{"compound": "tetragonal Pd6AlSe2", "space_group": "I4mm", "method": "r2SCAN meta-GGA", "superconducting temperature at other mu star (0.10) [K]": 1.2, "superconducting temperature at other mu star (0.16) [K]": 0.37}
{"compound": "Hf6NiSb2", "space_group": "P-62m", "method": "r2SCAN meta-GGA", "superconducting temperature at other mu star (0.10) [K]": 0.28, "superconducting temperature at other mu star (0.16) [K]": 0.00}
{"compound": "cubic Mg4Rh7P6", "space_group": "Im-3m", "method": "r2SCAN meta-GGA", "superconducting temperature at other mu star (0.10) [K]": 0.51, "superconducting temperature at other mu star (0.16) [K]": 0.00}
{"compound": "Pt5InSi", "space_group": "P4/mmm", "method": "r2SCAN meta-GGA", "superconducting temperature at other mu star (0.10) [K]": 0.00, "superconducting temperature at other mu star (0.16) [K]": 0.00}
{"compound": "tetragonal LaC2", "method": "r2SCAN meta-GGA", "superconducting temperature at other mu star (0.10) [K]": 2.1, "superconducting temperature at other mu star (0.16) [K]": 0.64}
{"compound": "Cu6Sn5", "space_group": "C2/c", "method": "DFT (PBEsol)", "superconducting temperature at other mu star (0.10) [K]": 0.12, "superconducting temperature at other mu star (0.16) [K]": 0.00}
{"compound": "orthorhombic Mo2C", "space_group": "Pnnm", "method": "r2SCAN meta-GGA", "superconducting temperature at other mu star (0.10) [K]": 10, "superconducting temperature at other mu star (0.16) [K]": 5.8}
{"compound": "orthorhombic Ca2Cu5Al5", "space_group": "Pmmm", "method": "r2SCAN meta-GGA", "superconducting temperature at other mu star (0.10) [K]": 0.24, "superconducting temperature at other mu star (0.16) [K]": 0.00}
{"compound": "tetragonal TiRh4Zn2Al", "space_group": "P4/mmm", "method": "r2SCAN meta-GGA", "superconducting temperature at other mu star (0.10) [K]": 0.00, "superconducting temperature at other mu star (0.16) [K]": 0.00}
{"compound": "tetragonal YRh2Si2", "space_group": "I4/mmm", "method": "r2SCAN meta-GGA", "superconducting temperature at other mu star (0.10) [K]": 0.35, "superconducting temperature at other mu star (0.16) [K]": 0.00}
{"compound": "half-Heusler MgCuBi", "method": "PBEsol with spin–orbit coupling", "superconducting temperature at other mu star (0.10) [K]": 0.00, "superconducting temperature at other mu star (0.16) [K]": 0.00}
{"compound": "Ta", "space_group": "Im-3m", "method": "r2SCAN meta-GGA", "superconducting temperature at other mu star (0.10) [K]": 10, "superconducting temperature at other mu star (0.16) [K]": 7.2}
{"compound": "rhombohedral Hf2V3Ir", "space_group": "R-3m", "method": "r2SCAN meta-GGA", "superconducting temperature at other mu star (0.10) [K]": 0.00, "superconducting temperature at other mu star (0.16) [K]": 0.00}
{"compound": "cubic Ti3TaC4", "space_group": "Pm-3m", "method": "r2SCAN meta-GGA", "superconducting temperature at other mu star (0.10) [K]": 1.2, "superconducting temperature at other mu star (0.16) [K]": 0.12}
{"compound": "trigonal La3As2Te", "space_group": "P-3m1", "method": "r2SCAN meta-GGA", "superconducting temperature at other mu star (0.10) [K]": 0.00, "superconducting temperature at other mu star (0.16) [K]": 0.00}
{"compound": "tetragonal Ti2Ag", "space_group": "I4/mmm", "method": "r2SCAN meta-GGA", "superconducting temperature at other mu star (0.10) [K]": 0.00, "superconducting temperature at other mu star (0.16) [K]": 0.00}